r²SCAN run on CeCoIrB2C (F222, no. 22) finished: ΔE_mix vs. I4/mmm CeIr2B2C and I4/mmm CeCo2B2C = -22.97 meV per atom